Simulation summary

Q: What does r2SCAN give for Ti<sub>3</sub>Rh<sub>2</sub> (No. 123)?
A: The gravimetric H<sub>2</sub> uptake in the first step is 0.58 %.